DFT results

Compound	Case	Method	Remark	Result
bare TiN(100)	reaction Mo(CO)6 → Mo(CO)5* + CO* at a full inhibitor layer of hexanethiol (bound by HexSH → C6H13S* + ½ H2; 5.6 per nm²), 1.78 nm² cell	rev-vdW-DF2//r2SCAN+rVV10	not checked against measurements; from a constrained structure, not a true saddle; its electronic state is in doubt	E$_{TS}$ − E(separated reactants) 8.57 eV; activation energy E$_a$ referenced to the adsorbed state 8.81 eV; change in transition-state energy on inhibition, inhibited minus uninhibited, most favourable site on each surface 9.14 eV
amorphous WO$_3$ surface bearing 4.1 OH groups per square nanometer, a model of the native oxide on W metal	reaction O-[C5H13O2Si]* + MoO2Cl2 → O-MoOCl2(O[C5H13O2Si])* at a full inhibitor layer of trimethoxy(propyl)silane (bound by Si(nPr)(OMe)3 + H* → SiC5H13O2* + CH4O; 2.0 per nm²), less one molecule per cell,, 1.46 nm² supercell, gas pressure 10 Pa	transition-state theory on optB88-vdW//r2SCAN+rVV10	not checked against measurements; from a constrained structure, not a true saddle; one patch of a glass that a learned potential made; the product can fall back, so it assumes a further step that takes 1 s; with estimated vibrations	log10 of the net rate per site in s⁻¹ at 250 °C, for this reaction in the absence of competing ones -12.3; log10 of the net rate per site in s⁻¹ at 400 °C, for this reaction in the absence of competing ones -12.7; log10 of the net rate per site in s⁻¹ at 550 °C, for this reaction in the absence of competing ones -12.9
bare W(110) surface	Hf(NO3)4 adsorbed on a full inhibitor layer of butanethiol (bound by BuSH → C4H9S* + ½ H2; 6.1 per nm²), less one molecule per cell,, lateral cell area: 1.48 nm²	r2SCAN+rVV10	the adsorbed precursor is ionized, so this holds only at about one per cell; the reference layer relaxed to a lower form	shortest distance from the molecule's O to an inhibitor's H 2.49 Å; Δz of the precursor's Hf from the undisturbed layer's top heavy atom, positive above it 2.0 Å; adsorbate net charge from Bader analysis -0.58 e
disordered RuO$_2$ layer on Ru(0001), with 3.8 OH per nm² (a model of ruthenium's native oxide)	reaction [C5H5N]* + Ru(tmm)(CO)3 → [C5H5N]Ru(tmm)(CO)2* + CO (Ru(tmm)(CO)3 = tricarbonyl(trimethylenemethane)ruthenium) at a full inhibitor layer of pyridine (bound by pyridine → pyridine*; 1.9 per nm²), less one molecule per cell,, 1.57 nm² supercell, gas pressure 10 Pa	transition-state theory on r2SCAN+rVV10	not checked against measurements; from a constrained structure, not a true saddle; one patch of a glass that a learned potential made; other bonds change too; with estimated vibrations	base-10 logarithm of the Arrhenius A factor for reaction from the adsorbed precursor state in s⁻¹ at 250 °C 13.1
bare Ru(0001) surface	tetrakis(dimethylamido)hafnium adsorbed on a full inhibitor layer of pentanenitrile (bound by BuCN → C5H8N* + ½ H2; 2.5 per nm²), lateral cell area: 1.57 nm²	optB88-vdW//r2SCAN+rVV10	not checked against measurements	non-dissociative adsorption energy (negative if bound) -1.00 eV
wurtzite CoO(0001) with 5.7 bridging OH per nm² (a model of cobalt's native oxide)	reaction O-H* + MoO2Cl2 → O-MoO2Cl* + HCl at a full inhibitor layer of 3-hexyne (bound by hexyne + H* → C6H11*; 2.8 per nm²), less one molecule per cell,, 1.40 nm² cell, gas at 10 Pa	transition-state theory on r2SCAN+rVV10	not checked against measurements; with estimated vibrations	activation energy of the reaction from the adsorbed state, from the local Arrhenius slope at 400 °C 0.74 eV; base-10 logarithm of the Arrhenius A factor for reaction from the adsorbed precursor state in s⁻¹ at 400 °C 12.4; log10 of the first-order rate constant for reaction of the adsorbed species, in s⁻¹, at 400 °C 6.9; log10 γ (γ = reaction probability per collision) at 400 °C 0.0
bare amorphous HfO$_2$ substrate	HfCl4 adsorbed on a full inhibitor layer of aniline (bound by aniline → C6H6N* + H*; 1.7 per nm²), less one molecule per cell,, lateral cell area: 1.19 nm²	r2SCAN+rVV10	one patch of a glass that a learned potential made; the reference layer relaxed to a lower form	shortest distance from the molecule's Cl to the surface's Hf 2.65 Å; shortest distance from the molecule's Hf to an inhibitor's N 2.32 Å; shortest distance from the molecule's Hf to the surface's O 2.04 Å; Δz of the precursor's Hf from the undisturbed layer's top heavy atom, positive above it -0.4 Å; adsorbate net charge from Bader analysis -0.12 e
bare Co(0001)	reaction CoCp2 → C10H9Co* + H* (by C-H scission; CoCp2 = bis(cyclopentadienyl)cobalt) at a full inhibitor layer of aniline (bound by aniline → C6H6N* + ½ H2; 2.0 per nm²), less one molecule per cell,, 1.47 nm² cell, gas at 10 Pa	transition-state theory on optB88-vdW//r2SCAN+rVV10	not checked against measurements; an unconfirmed saddle; with estimated vibrations	activation energy of the reaction from the adsorbed state, from the local Arrhenius slope at 250 °C 0.23 eV; log10 γ (γ = reaction probability per collision) at 250 °C 0.0